First-principles data

CoSi2(331) slab, fluorite structure, unreconstructed, terrace ending in a whole Si-Co-Si layer, vicinal to (111), lowest-energy edge termination in PBEsol at midway chemical potentials, whose least coordinated atom is Co with 6 neighbours, stoichiometric by GGA-PBEsol (remark: not checked against measurements) → surface energy 1.95 J/m2
Mo3Si(110) slab (Pm-3n), outer planes as cut: Mo2/Si2/Mo2/Mo2 at depths of 0.0/0.9/1.7/2.6 Å by RPBE//rev-vdW-DF2 (remark: not checked against measurements) → surface energy (at mid-range chemical potentials) 2.51 J/m2
NiAl (Pm-3m), (2 2 -1) facet, unreconstructed, vicinal to (110), second lowest-energy edge termination in PBEsol at midway chemical potentials, whose least coordinated atom is Ni with 7 neighbours, with 0.5 fewer Al atoms per period than the crystal and its terraces would have by GGA-PBEsol (remark: not checked against measurements) → surface energy (chemical potentials midway between the pure elements' limits) 2.32 J/m2
a free-standing (101) film of 5 cation layers cut from tetragonal (P42/nmc) ZrO2, indexed on a 3.6 × 3.6 × 5.2 Å cell, with 4 H2O taken up on each face per 45 Å² cell by r2SCAN+rVV10 (remark: this method missed its lab check) → surface energy (mean of both faces, relative to the crystal and free H2O at 0 K) -0.29 J/m2, energy change from the bare film (per H2O taken up, negative if favorable) -1.245 eV
substrate-free Hf0.5Zr0.5O2 film with a thickness of 8 cation layers, cut parallel to the (110) plane of the polar Pca21 crystal, polar axis c, Hf and Zr in alternate planes, bare by LDA on r2SCAN+rVV10 geometries (remark: not checked against measurements) → surface energy (mean of both faces) 1.78 J/m2, energy relative to the bulk monoclinic (P21/c) phase 556.3 meV per cation, energy of the crystal that it was cut from relative to the bulk monoclinic (P21/c) phase 43.9 meV per cation, magnitude of the difference between its faces' vacuum levels 0.01 eV
substrate-free HfO2 film with a thickness of 6 cation layers, cut parallel to the (100) plane of the polar Pca21 crystal, polar axis c, with 1 HF taken up on each face per 25 Å² cell by r2SCAN on r2SCAN+rVV10 geometries (remark: not checked against measurements) → surface energy (mean of both faces, relative to the crystal and free HF at 0 K) 0.12 J/m2, energy relative to the bulk monoclinic (P21/c) phase and free HF at 0 K 94.3 meV per cation, energy of the crystal that it was cut from relative to the bulk monoclinic (P21/c) phase 61.7 meV per cation, energy change from the bare film (per HF taken up, negative if favorable) -2.488 eV
free-standing θ-Al2O3(100) slab (C2/m) with 6 cation layers, indexed on a 11.8 × 2.9 × 5.6 Å cell, 2×1 cell, with 3 HF taken up on each face per 33 Å² cell by LDA on r2SCAN+rVV10 geometries (remark: not checked against measurements) → surface energy (mean of both faces, relative to the crystal and free HF at 0 K) -0.98 J/m2, energy relative to the bulk α (corundum, R-3c) phase and free HF at 0 K -38.6 meV per cation, energy of the crystal that it was cut from relative to the bulk α (corundum, R-3c) phase 127.8 meV per cation, energy change from the bare film (per HF taken up, negative if favorable) -1.285 eV
Ni2Al3(11-21) slab (P-3m1), outer planes as cut: Al/Ni/Al/Ni at depths of 0.0/0.4/0.7/0.9 Å, axes: 4.0 × 4.0 × 4.9 Å by r2SCAN+rVV10//rev-vdW-DF2 (remark: not checked against measurements) → surface energy 2.46 J/m2
isolated MgO(110) slab of 10 cation planes built from the B1 (Fm-3m) phase, 2×2 cell, with 2 × (O replaced by 2 F) on each face per 50 Å² cell by LDA on r2SCAN+rVV10 geometries (remark: not checked against measurements) → surface energy (mean of both faces, relative to the crystal and free HF and H2O at 0 K) 0.15 J/m2, energy relative to the bulk rock salt (Fm-3m) phase and free HF and H2O at 0 K 23.5 meV per cation, energy change from the bare film (per O replaced by 2 F, taking up HF and giving off H2O, negative if favorable) -3.712 eV, magnitude of the difference between its faces' vacuum levels 0.00 eV
a free-standing (001) film of 3 cation layers cut from rutile (P42/mnm) SnO2, bare by PBEsol on r2SCAN+rVV10 geometries (remark: not checked against measurements) → surface energy (mean of both faces) 2.14 J/m2, energy relative to the bulk rutile (P42/mnm) phase 2007.6 meV per cation, magnitude of the difference between its faces' vacuum levels 0.00 eV
a free-standing (110) film of 8 cation layers cut from cubic (fluorite, Fm-3m) CeO2, with 1 × (O replaced by 2 F) on each face per 42 Å² cell by r2SCAN+rVV10 (remark: not checked against measurements) → surface energy (mean of both faces, relative to the crystal and free HF and H2O at 0 K) 0.55 J/m2, energy relative to the bulk cubic (fluorite, Fm-3m) phase and free HF and H2O at 0 K 178.7 meV per cation, energy change from the bare film (per O replaced by 2 F, taking up HF and giving off H2O, negative if favorable) -2.300 eV, magnitude of the difference between its faces' vacuum levels 0.00 eV, change in ionisation energy from the bare film (from the bulk band edge, mean of both faces) 2.33 eV
TiSi (Pnma), (011) surface, outer planes as cut: Ti2/Ti2/Si2/Si2 at depths of 0.0/0.7/1.5/2.1 Å, axes: 6.5 × 3.6 × 5.0 Å by RPBE//rev-vdW-DF2 (remark: not checked against measurements) → surface energy (at mid-range chemical potentials) 2.84 J/m2